crystal & case & method & Wiberg index of the scissile Ti–O bond to the leaving group & charge of the central Ti in Knizia's intrinsic atomic orbital scheme [e] & IAO charge on the leaving O [e] \\
\hline
the second transition state in the aqueous cleavage of the Ti-O bond of TiF3-OSi(OH)3 (a cluster model of a silicate of Ti) by H3PO4 & 3 further explicit waters, etchant at 1 mol/L, a path on which the metal first binds the new group; at this point: H transfer & ωB97M-V/SMD//B3LYP-D4 & 0.40 & 1.62 & -0.92 \\